Simulation summary

compound  space group  system  theory  remark  surface energy [J/m²]
(001)-oriented MgNiO₂ surface  #123  -  r²SCAN+U  -  1.15
(10-11)-oriented LaMg₃Ga₂ surface  #191  -  r²SCAN  -  0.89
(310)-oriented Ti₄ZnBi₂ surface  #140  -  r²SCAN  -  1.16
(001)-oriented SrLaEuNbO₆ surface  #2  -  r²SCAN  may be polar  0.97
(130)-oriented KCuHfS₃ surface  #63  -  r²SCAN  -  0.43
(210)-oriented AgCd₂BS₄ surface  #31  -  r²SCAN  -  0.34
(116)-oriented ScPt₅Al₂ surface  #139  -  r²SCAN  -  1.81
Ba3Nb2S7  I4/mmm  (100) surface  r²SCAN  -  0.53
Sc2Al3  Fdd2  (120) surface  r²SCAN  -  1.40
K3Sr2SbO6  C2/m  (001) surface  r²SCAN  -  0.63
BaInGeF  P4/nmm  (001) surface  r²SCAN  -  0.71
Na5AsS4Br2  Amm2  (011) surface  r²SCAN+rVV10  perhaps lowered by a distortion  0.33